DFT results

Task: estimate the RPBE result for an ordered alloy with S on 1 of 16 Ge sites in Ge in Fd-3m (neutral Ge15S cell of symmetry F-43m).
Answer: mean a-axis lattice parameter in terms of the host cell 5.853 Å

Q: What does PBEsol give for an ordered substitutional alloy with W occupying 1/16 of the Cu sites in Cu in No. 225 (Cu₁₅W (charge state 0, space group Im-3m))?
A: The mean a-axis lattice parameter in terms of the host cell is 3.600 Å.